{"compound": "an adlayer of Cp on Al-terminated Ni2Al3(10-11)", "system": "1.93 nm² cell", "method": "r2SCAN+rVV10//rev-vdW-DF2", "remark": "not checked against measurements; at best metastable in rev-vdW-DF2; a forced packing, past saturation", "average formation energy per adsorbed species at 6.2 per square nanometre, relative to CH4 and H2 in the gas phase [eV]": 6.99}
{"compound": "layer of atomically adsorbed O on θ-CuAl2(101) terminated by both Al and Cu", "system": "slab area 1.41 × 10⁻¹⁴ cm² per cell", "method": "r2SCAN+rVV10//rev-vdW-DF2", "remark": "not checked against measurements; the surface itself rearranges; at best metastable in rev-vdW-DF2; may be far too high, as forms that rebuild the surface were set aside; the thin slab's top layer has slid", "mean energy of formation per adsorbate from O2(g) at 14.9 per nm² [eV]": -4.47}
{"compound": "adlayer of dmap on Al/Cu-terminated η2-CuAl(001) (axes b < c < a)", "system": "1.23 nm² cell, dmap: 1-dimethylamino-2-propoxide", "method": "r2SCAN+rVV10//rev-vdW-DF2", "remark": "not checked against measurements", "E_form per adsorbate (average), coverage 0.8 nm⁻², gas-phase references CH4, H2O, NH3 and H2 [eV]": 2.66, "E_form per adsorbate (average), coverage 1.6 nm⁻², gas-phase references CH4, H2O, NH3 and H2 [eV]": 2.65, "E_form per adsorbate (average), coverage 2.4 nm⁻², gas-phase references CH4, H2O, NH3 and H2 [eV]": 2.74, "E_form per adsorbate (average), coverage 3.2 nm⁻², gas-phase references CH4, H2O, NH3 and H2 [eV]": 3.19}
{"compound": "Cp/Ir(100)", "system": "slab area 1.86 × 10⁻¹⁴ cm² per cell", "method": "rev-vdW-DF2", "remark": "not checked against measurements", "average formation energy per adsorbed species at 0.5 per square nanometre, relative to CH4 and H2 in the gas phase [eV]": 2.85, "average formation energy per adsorbed species at 1.1 per square nanometre, relative to CH4 and H2 in the gas phase [eV]": 2.90, "average formation energy per adsorbed species at 1.6 per square nanometre, relative to CH4 and H2 in the gas phase [eV]": 2.95, "average formation energy per adsorbed species at 2.1 per square nanometre, relative to CH4 and H2 in the gas phase [eV]": 2.99, "average formation energy per adsorbed species at 2.7 per square nanometre, relative to CH4 and H2 in the gas phase [eV]": 3.05, "average formation energy per adsorbed species at 3.2 per square nanometre, relative to CH4 and H2 in the gas phase [eV]": 3.55}